Calculated properties

crystal, space group, system, theory, result
AgCl2Cu, #156, +1.2% biaxial strain in the (0001) plane, AM05, mean electron mass 0.26 m_e
SSeSn, -, "isolated sheet, -0.8% biaxial strain in its plane", PET-MAD-S 1.6 (machine-learned potential), lowest optical phonon at the zone centre (negative if imaginary) 134.6 cm⁻¹
Sc2SeTe2, R3m, -, MACE-MPA-0+D3(BJ) (machine-learned potential), elastic constant C44 12.97 GPa; Poisson's ratio (Hill average) 0.191
MgZnO2, P-4m2, +0.75% biaxial strain in the (001) plane, DFT-r2SCAN, lowest optical phonon at the zone centre (negative if imaginary) 191.6 cm⁻¹; mean electronic relative permittivity 3.450